Simulation summary

GFN1-xTB (tight binding) gives Ga3AlP2As2 [Fmm2] an elastic Debye temperature θD of 329.9 K.